DFT results

DFT (r2SCAN) run on rhombohedral sodium platinum sulfide (NaPt2S3) (No. 166), lattice parameters set to NaPt2Se3 values (remark: without LO-TO splitting) finished: highest-frequency Γ mode without LO–TO splitting = 347 cm^-1
HSE12 run on hexagonal Zr-Ni-In-Ga compound Zr6NiInGa (No. 174) finished: calculated band gap = 0.00 eV
DFT (r2SCAN) run on hexagonal nickel palladium phosphide (NiPdP) (No. 189) finished: density ρ = 8.395 g/cm^3, mean nearest-neighbor separation = 2.365 Å, a-axis lattice constant = 6.305 Å, length of lattice vector c = 3.380 Å, mean distance d_avg of the 11 nearest atoms from the Ni site = 2.658 Å
PET-OMat-S+D3(BJ) (machine-learned potential) run on hexagonal KHI2 (No. 194) finished: volume per atom = 44.5 Å^3/atom
DFT (LDA) run on tetragonal Cs2TeI4 (No. 139) finished: volume per atom = 46.6 Å^3/atom
DFT-PBEsol run on monoclinic BiSb3O2Se4 (No. 8) finished: directionally averaged hole effective mass (harmonic mean) = 0.450 m₀, highest phonon frequency at q = 0 for the cell used in the calculation = 449.2 cm^-1
DFT-PBEsol run on Zn2AlBiO6 (R3), -3% biaxial strain in the (11-20) plane, other dimensions held (remark: doubtful) finished: one-third of the trace of the high-frequency dielectric tensor = 5.641, long-wavelength refractive index n∞ averaged over polarisation directions = 2.375
evGW@r2SCAN run on rhombohedral calcium indium titanium oxide (CaIn2TiO6) (No. 146) finished: calculated min. direct gap = 4.880 eV
HSE06+BSE run on trigonal zinc selenide (ZnSe) (No. 156), lattice parameters set to ZnS values finished: refractive index n at 589 nm with electron-hole interaction = 2.769; vs expt.: unstrained ZnSe (cubic, F-43m): refractive index = 2.6 (single crystal, at 633 nm)
DFT-PBEsol run on tetragonal Pd5SiP (No. 123) finished: volume per atom = 14.3 Å^3/atom
PET-MAD-S 1.6 (machine-learned potential) run on cubic zinc aluminum telluride (ZnAl2Te4) (No. 227) finished: energy relative to the P-42m phase = 71.22 meV/atom
BLYP+D3(BJ) run on tetragonal Zn3S2Se (No. 119), (100) biaxial strain, ε = -1.5% finished: volume per atom = 20.6 Å^3/atom